Calculated properties

Formula, System, Functional, Remark, Result
amorphous oxide of In and Zn in the atomic ratio 5:1, "O atom (bonded to 3 In; 3.40 Å from the defect) at an O vacancy with one H 3.7 Å away (charge -1; as H on metal; the missing O was bonded to 3 In; the metals nearest to the vacant site are In at 1.9 Å, In at 2.0 Å, In at 2.4 Å, In at 2.7 Å and Zn at 4.0 Å)", HSE06 on r2SCAN geometries, "such values missed their lab check; a learned potential made the glass; the structure isn't a minimum in HSE06; it may ionize in a larger cell; metals trap two of the electrons, and in HSE06 such forms are almost never as stable as charge +1", ¹⁷O NMR quadrupolar coupling parameter C_Q 6.50 MHz
O2 adsorbed on the clean GaSb(110) surface, "adsorbed without dissociation, 0.63/nm²", HSE06-D3//r2SCAN+rVV10, the same calculation in r2SCAN+rVV10 missed its lab check; a bond of the surface opens, adsorption energy (negative if bound) -1.04 eV
adatom on W(110), "reaction W(CO)3* + CO(g) → W(CO)4* at the added W atom (originally bonded to 4 W), A = 1.77 nm² per surface cell", rev-vdW-DF2//r2SCAN+rVV10, not checked against measurements; a state may be metastable, reaction energy of ligand uptake -1.66 eV
"N(CH3)2(ads) → CH3NCH2(ads) + H(ads) on Mo3Si(110) (Si termination, O precoverage 11.8 nm⁻²)", lateral cell area: 1.35 nm², RPBE//rev-vdW-DF2, the surface itself rearranges; the layer has a lower arrangement that the search missed, activation energy from the adsorbed reactant 1.06 eV